Calculated properties

- Ti10PbSi (C2/m): HSE12s density of states within about 0.4 eV of the Fermi level 0.756 states/eV per atom